DFT results

## MnO$_{4}$Sn (Cmmm, #65)
r2SCAN+U results
√⟨u_a²⟩ of Mn at 298 K: 0.050 Å
rms displacement of Mn along the b axis at 298 K: 0.054 Å
u$_{rms}$,∥c(Mn, 298 K): 0.051 Å
√⟨u_a²⟩ of Sn at 298 K: 0.058 Å
rms displacement of Sn along the b axis at 298 K: 0.056 Å
u$_{rms}$,∥c(Sn, 298 K): 0.045 Å

## SrAg2SnSe2S2 (C2)
r2SCAN+rVV10 results
√⟨u_a²⟩ of S at 298 K: 0.112 Å
rms displacement of S along the b axis at 298 K: 0.117 Å
u$_{rms}$,∥c(S, 298 K): 0.125 Å

## Ga$_{5}$P$_{3}$STe$_{2}$ (Pmm2, #25)
r²SCAN results
√⟨u_a²⟩ of Te at 298 K: 0.095 Å
rms displacement of Te along the b axis at 298 K: 0.091 Å
u$_{rms}$,∥c(Te, 298 K): 0.102 Å
√⟨u_a²⟩ of S at 298 K: 0.147 Å
rms displacement of S along the b axis at 298 K: 0.093 Å
u$_{rms}$,∥c(S, 298 K): 0.093 Å

## O$_{6}$PtSrW (P312, #149)
r²SCAN results
u$_{rms}$,∥c(O, 298 K): 0.102 Å
298 K rms displacement ⟨u_⊥c²⟩^(1/2) of oxygen atoms: 0.090 Å

## BS$_{3}$Tb (Pna2$_{1}$, #33)
r²SCAN results
√⟨u_a²⟩ of S at 298 K: 0.099 Å
rms displacement of S along the b axis at 298 K: 0.101 Å
u$_{rms}$,∥c(S, 298 K): 0.092 Å

## FNZn$_{2}$ (Pna2$_{1}$, #33)
r²SCAN results
√⟨u_a²⟩ of F at 298 K: 0.145 Å
rms displacement of F along the b axis at 298 K: 0.174 Å
u$_{rms}$,∥c(F, 298 K): 0.149 Å

## MnSe$_{4}$TiV (Cm, #8)
r²SCAN results
√⟨u_a²⟩ of Mn at 298 K: 0.100 Å
rms displacement of Mn along the b axis at 298 K: 0.113 Å
u$_{rms}$,∥c(Mn, 298 K): 0.110 Å
√⟨u_a²⟩ of Ti at 298 K: 0.088 Å
rms displacement of Ti along the b axis at 298 K: 0.089 Å
u$_{rms}$,∥c(Ti, 298 K): 0.085 Å

## F$_{2}$MnO$_{8}$P$_{2}$V (P-1, #2)
r2SCAN+U results
√⟨u_a²⟩ of P at 298 K: 0.071 Å
rms displacement of P along the b axis at 298 K: 0.066 Å
u$_{rms}$,∥c(P, 298 K): 0.069 Å
√⟨u_a²⟩ of O at 298 K: 0.090 Å
rms displacement of O along the b axis at 298 K: 0.090 Å
u$_{rms}$,∥c(O, 298 K): 0.095 Å

## BaCu(SeO3)2 (C2/c)
r²SCAN results
√⟨u_a²⟩ of Ba at 298 K: 0.120 Å
rms displacement of Ba along the b axis at 298 K: 0.121 Å
u$_{rms}$,∥c(Ba, 298 K): 0.097 Å
√⟨u_a²⟩ of Cu at 298 K: 0.137 Å
rms displacement of Cu along the b axis at 298 K: 0.090 Å
u$_{rms}$,∥c(Cu, 298 K): 0.103 Å

## AgGaS$_{3}$Zn (Cm, #8)
r²SCAN results
√⟨u_a²⟩ of Ga at 298 K: 0.098 Å
rms displacement of Ga along the b axis at 298 K: 0.099 Å
u$_{rms}$,∥c(Ga, 298 K): 0.103 Å
√⟨u_a²⟩ of S at 298 K: 0.102 Å
rms displacement of S along the b axis at 298 K: 0.108 Å
u$_{rms}$,∥c(S, 298 K): 0.104 Å

## MnSe$_{5}$Zn$_{4}$ (R3m, #160)
r²SCAN results
u$_{rms}$,∥c(Zn, 298 K): 0.117 Å
298 K rms displacement ⟨u_⊥c²⟩^(1/2) of zinc atoms: 0.116 Å
u$_{rms}$,∥c(Mn, 298 K): 0.114 Å
298 K rms displacement ⟨u_⊥c²⟩^(1/2) of manganese atoms: 0.129 Å
u$_{rms}$,∥c(Se, 298 K): 0.102 Å
298 K rms displacement ⟨u_⊥c²⟩^(1/2) of selenium atoms: 0.104 Å

## BaO$_{6}$TeTi (P312, #149)
r²SCAN results
u$_{rms}$,∥c(O, 298 K): 0.099 Å
298 K rms displacement ⟨u_⊥c²⟩^(1/2) of oxygen atoms: 0.093 Å

## CrCu$_{2}$Te$_{4}$ (I-42m, #121)
r2SCAN+rVV10 results
u$_{rms}$,∥c(Cu, 298 K): 0.146 Å
298 K rms displacement ⟨u_⊥c²⟩^(1/2) of copper atoms: 0.126 Å
u$_{rms}$,∥c(Cr, 298 K): 0.125 Å
298 K rms displacement ⟨u_⊥c²⟩^(1/2) of chromium atoms: 0.106 Å
u$_{rms}$,∥c(Te, 298 K): 0.136 Å
298 K rms displacement ⟨u_⊥c²⟩^(1/2) of tellurium atoms: 0.134 Å

## Cu2CdSiSe2S2 (Fmm2)
r²SCAN results
√⟨u_a²⟩ of Cu at 298 K: 0.135 Å
rms displacement of Cu along the b axis at 298 K: 0.125 Å
u$_{rms}$,∥c(Cu, 298 K): 0.136 Å
√⟨u_a²⟩ of Cd at 298 K: 0.122 Å
rms displacement of Cd along the b axis at 298 K: 0.119 Å
u$_{rms}$,∥c(Cd, 298 K): 0.137 Å

## GaInSe$_{2}$Te$_{2}$Zn (C2, #5)
r2SCAN+rVV10 results
√⟨u_a²⟩ of Zn at 298 K: 0.122 Å
rms displacement of Zn along the b axis at 298 K: 0.125 Å
u$_{rms}$,∥c(Zn, 298 K): 0.121 Å
√⟨u_a²⟩ of In at 298 K: 0.113 Å
rms displacement of In along the b axis at 298 K: 0.121 Å
u$_{rms}$,∥c(In, 298 K): 0.115 Å

## FIO$_{2}$ (P2$_{1}$2$_{1}$2$_{1}$, #19)
r2SCAN+rVV10 results
√⟨u_a²⟩ of F at 298 K: 0.154 Å
rms displacement of F along the b axis at 298 K: 0.120 Å
u$_{rms}$,∥c(F, 298 K): 0.130 Å

## BeMgS$_{2}$ (Cm, #8)
r²SCAN results
√⟨u_a²⟩ of S at 298 K: 0.089 Å
rms displacement of S along the b axis at 298 K: 0.089 Å
u$_{rms}$,∥c(S, 298 K): 0.085 Å

## Ag$_{2}$Ga$_{2}$STe$_{3}$ (C2, #5)
r2SCAN+rVV10 results
√⟨u_a²⟩ of Te at 298 K: 0.130 Å
rms displacement of Te along the b axis at 298 K: 0.120 Å
u$_{rms}$,∥c(Te, 298 K): 0.118 Å
√⟨u_a²⟩ of S at 298 K: 0.109 Å
rms displacement of S along the b axis at 298 K: 0.123 Å
u$_{rms}$,∥c(S, 298 K): 0.121 Å

## CuAu-ordered AlCuSe$_{2}$ (P-4m2, #115)
r2SCAN+rVV10 results
u$_{rms}$,∥c(Cu, 298 K): 0.163 Å
298 K rms displacement ⟨u_⊥c²⟩^(1/2) of copper atoms: 0.149 Å
u$_{rms}$,∥c(Al, 298 K): 0.140 Å
298 K rms displacement ⟨u_⊥c²⟩^(1/2) of aluminum atoms: 0.101 Å
u$_{rms}$,∥c(Se, 298 K): 0.129 Å
298 K rms displacement ⟨u_⊥c²⟩^(1/2) of selenium atoms: 0.119 Å

## Ba$_{2}$O$_{9}$V$_{3}$ (P2$_{1}$, #4)
r2SCAN+U results
√⟨u_a²⟩ of O at 298 K: 0.119 Å
rms displacement of O along the b axis at 298 K: 0.118 Å
u$_{rms}$,∥c(O, 298 K): 0.113 Å

## MgNiO$_{8}$W$_{2}$ (P1, #1)
r2SCAN+U results
√⟨u_a²⟩ of W at 298 K: 0.055 Å
rms displacement of W along the b axis at 298 K: 0.059 Å
u$_{rms}$,∥c(W, 298 K): 0.060 Å
√⟨u_a²⟩ of O at 298 K: 0.076 Å
rms displacement of O along the b axis at 298 K: 0.078 Å
u$_{rms}$,∥c(O, 298 K): 0.080 Å

## BrCl$_{3}$CuGa (P1, #1)
r2SCAN+rVV10 results
√⟨u_a²⟩ of Br at 298 K: 0.165 Å
rms displacement of Br along the b axis at 298 K: 0.143 Å
u$_{rms}$,∥c(Br, 298 K): 0.175 Å
√⟨u_a²⟩ of Cl at 298 K: 0.157 Å
rms displacement of Cl along the b axis at 298 K: 0.159 Å
u$_{rms}$,∥c(Cl, 298 K): 0.149 Å

## AlLiP$_{2}$S$_{6}$ (C2/c, #15)
r2SCAN+rVV10 results
√⟨u_a²⟩ of Li at 298 K: 0.142 Å
rms displacement of Li along the b axis at 298 K: 0.134 Å
u$_{rms}$,∥c(Li, 298 K): 0.214 Å
√⟨u_a²⟩ of Al at 298 K: 0.094 Å
rms displacement of Al along the b axis at 298 K: 0.090 Å
u$_{rms}$,∥c(Al, 298 K): 0.126 Å

## CdGaSSb (R3m, #160)
r2SCAN+rVV10 results
u$_{rms}$,∥c(Cd, 298 K): 0.122 Å
298 K rms displacement ⟨u_⊥c²⟩^(1/2) of cadmium atoms: 0.133 Å
u$_{rms}$,∥c(Ga, 298 K): 0.118 Å
298 K rms displacement ⟨u_⊥c²⟩^(1/2) of gallium atoms: 0.113 Å
u$_{rms}$,∥c(Sb, 298 K): 0.108 Å
298 K rms displacement ⟨u_⊥c²⟩^(1/2) of antimony atoms: 0.109 Å

## Au2TeS (Cm)
r2SCAN+rVV10 results
√⟨u_a²⟩ of S at 298 K: 0.123 Å
rms displacement of S along the b axis at 298 K: 0.108 Å
u$_{rms}$,∥c(S, 298 K): 0.107 Å

## CdCu$_{2}$GeS$_{3}$Se (Cm, #8)
r²SCAN results
√⟨u_a²⟩ of S at 298 K: 0.099 Å
rms displacement of S along the b axis at 298 K: 0.099 Å
u$_{rms}$,∥c(S, 298 K): 0.096 Å

## AgAuF$_{6}$ (P312, #149)
r²SCAN results
u$_{rms}$,∥c(Ag, 298 K): 0.096 Å
298 K rms displacement ⟨u_⊥c²⟩^(1/2) of silver atoms: 0.119 Å
u$_{rms}$,∥c(Au, 298 K): 0.100 Å
298 K rms displacement ⟨u_⊥c²⟩^(1/2) of gold atoms: 0.113 Å
u$_{rms}$,∥c(F, 298 K): 0.158 Å
298 K rms displacement ⟨u_⊥c²⟩^(1/2) of fluorine atoms: 0.164 Å

## InMg$_{2}$O$_{6}$W (P1, #1)
r2SCAN+U results
√⟨u_a²⟩ of W at 298 K: 0.055 Å
rms displacement of W along the b axis at 298 K: 0.054 Å
u$_{rms}$,∥c(W, 298 K): 0.055 Å
√⟨u_a²⟩ of O at 298 K: 0.072 Å
rms displacement of O along the b axis at 298 K: 0.073 Å
u$_{rms}$,∥c(O, 298 K): 0.076 Å

## N$_{3}$WY (Pm, #6)
r²SCAN results
√⟨u_a²⟩ of N at 298 K: 0.089 Å
rms displacement of N along the b axis at 298 K: 0.070 Å
u$_{rms}$,∥c(N, 298 K): 0.080 Å

## As$_{3}$Ga$_{2}$In (Cc, #9)
r2SCAN+rVV10 results
√⟨u_a²⟩ of In at 298 K: 0.101 Å
rms displacement of In along the b axis at 298 K: 0.101 Å
u$_{rms}$,∥c(In, 298 K): 0.103 Å
√⟨u_a²⟩ of Ga at 298 K: 0.096 Å
rms displacement of Ga along the b axis at 298 K: 0.095 Å
u$_{rms}$,∥c(Ga, 298 K): 0.095 Å

## BFKO$_{4}$P (Cc, #9)
r²SCAN results
√⟨u_a²⟩ of F at 298 K: 0.125 Å
rms displacement of F along the b axis at 298 K: 0.131 Å
u$_{rms}$,∥c(F, 298 K): 0.111 Å

## HgIn$_{4}$P$_{4}$S (R3m, #160)
r2SCAN+rVV10 results
u$_{rms}$,∥c(Hg, 298 K): 0.126 Å
298 K rms displacement ⟨u_⊥c²⟩^(1/2) of mercury atoms: 0.190 Å
u$_{rms}$,∥c(In, 298 K): 0.111 Å
298 K rms displacement ⟨u_⊥c²⟩^(1/2) of indium atoms: 0.107 Å
u$_{rms}$,∥c(P, 298 K): 0.104 Å
298 K rms displacement ⟨u_⊥c²⟩^(1/2) of phosphorus atoms: 0.102 Å